DFT results

PBEsol with a finer k-mesh on r²SCAN+rVV10 geometries run on metal-ferroelectric-metal stack of (111)-oriented Pca2_1 Hf0.5Zr0.5O2 and Pt(111) electrodes at zero bias, 6 cation planes thick, ordered alloy, fcc Pt strained to fit the film, abrupt single-domain model, polarization counted from cubic fluorite, with 1/2 O added for each outermost cation at its top interface, polarized away from the top interface (remark: not checked against measurements; an electrode reconstructed; an electrode reconstructed in the reference capacitor; includes any change in the interface's reconstruction) finished: energy of the oxidized interface relative to the stoichiometric one (uncorrected, referenced to O2 at 0 K) = -0.83 eV per O added